Calculated properties

tetragonal Ge3 Pd2 Pt2 Si1 [I4mm, no. 107] by PET-OMAD-S (machine-learned potential) -> ΘD (elastic) 258.6 K
hexagonal C1 Ge1 Sn2 [P63mc, no. 186] by GGA-PBEsol -> ΘD (elastic) 270.7 K
CuAu-ordered AlInAs2 by DFT-LDA -> ΘD (elastic) 302.0 K
MgZn3Sn2O8 [R-3m] by r2SCAN+D3(BJ)-ATM -> ΘD (elastic) 458.6 K
tetragonal Li2 P1 Sb1 Zn2 [P-4m2, no. 115] by GGA-PBEsol -> ΘD (elastic) 365.5 K
rhombohedral O6 Pb1 Sn1 Ti1 Zr1 [R3m, no. 160] by r2SCAN+rVV10 -> ΘD (elastic) 368.5 K
orthorhombic Cu1 Sn4 [Ccce, no. 68] by GGA-PBEsol -> ΘD (elastic) 178.2 K
monoclinic Li1 Na1 Nb1 O6 Ta1 [C2, no. 5] by SevenNet-l3i5 (machine-learned potential) -> ΘD (elastic) 293.1 K
Hf2O2STe [P21] by MACE-MPA-0 (machine-learned potential) -> ΘD (elastic) 262.7 K
cubic Ce3 O8 Zr1 [Pm-3m, no. 221] by GGA-PBE -> ΘD (elastic) 472.0 K, harmonic average of the effective mass of holes over crystal directions 2.479 m0
Al3AsN2 [Cmc21] by MACE-MPA-0 (machine-learned potential) -> ΘD (elastic) 550.2 K
cubic Cd4 S3 Se1 [P-43m, no. 215] by PET-OMAD-S+D3(BJ) (machine-learned potential) -> ΘD (elastic) 193.3 K
Zr3WO8 [P1] by PET-OMat-S (machine-learned potential) -> ΘD (elastic) 527.2 K
hexagonal As1 Br3 Cl2 Mg4 [P-62m, no. 189] by PET-OMAD-S+D3(BJ) (machine-learned potential) -> ΘD (elastic) 202.9 K
rhombohedral Al1 Ga1 In2 O6 [R3, no. 146] by MACE-MPA-0 (machine-learned potential) -> ΘD (elastic) 530.0 K
tetragonal Cd2 S1 Se1 [P-4m2, no. 115] by r²SCAN -> ΘD (elastic) 197.5 K
orthorhombic cadmium thiogallate (CdGa2S4) [Ama2, no. 40] by PET-MAD-S 1.6 (machine-learned potential) -> ΘD (elastic) 268.4 K [measured: CdGa2S4 (phase not stated): Debye temperature = 394 K (100 K, calorimetric, effective value from heat capacity at the stated temperature)]
orthorhombic Ge1 Si1 Th2 [Pmc21, no. 26] by GGA-PBEsol -> ΘD (elastic) 232.1 K
orthorhombic Mg1 O4 Sn1 Zn1 [Pmc21, no. 26] by MACE-MPA-0+D3(BJ) (machine-learned potential) -> ΘD (elastic) 424.5 K
trigonal Ba1 O9 Sr2 Ti3 [P-3m1, no. 164] by SevenNet-0 (machine-learned potential) -> ΘD (elastic) 612.5 K
monoclinic In1 N3 Sc1 Y1 [C2/m, no. 12] by GGA-PBEsol -> ΘD (elastic) 587.9 K
trirutile magnesium antimonate by r²SCAN (remark: doubtful) -> ΘD (elastic) 625.8 K
tetragonal Ge1 Li1 Na1 S4 Sr1 [I-4, no. 82] by r²SCAN -> ΘD (elastic) 299.3 K
TiHf2NbC4 [C2/m] by GGA-PBEsol -> ΘD (elastic) 659.6 K
tetragonal In1 N2 Sc1 [P4/mmm, no. 123] by r²SCAN -> ΘD (elastic) 637.3 K
monoclinic Al1 In1 O3 [Cc, no. 9] by GGA-PBEsol -> ΘD (elastic) 413.7 K
cubic Cd3 Te4 Zn1 [Pm-3m, no. 221] by PET-OMAD-S (machine-learned potential) -> ΘD (elastic) 195.2 K
tetragonal Pb2 S1 Te1 [P4/mmm, no. 123] by GGA-PBE -> ΘD (elastic) 193.7 K
cubic Ge5 Si3 [P-43m, no. 215] by GGA-PBEsol -> ΘD (elastic) 420.6 K
Ge2SeS [Pm] by rev-vdW-DF2 -> ΘD (elastic) 272.8 K
RbKW2O6 [Fm-3m] by PET-OMAD-S (machine-learned potential) -> ΘD (elastic) 564.3 K
tetragonal Br1 Cl1 Li2 [P4/mmm, no. 123] by GGA-PBE -> ΘD (elastic) 313.5 K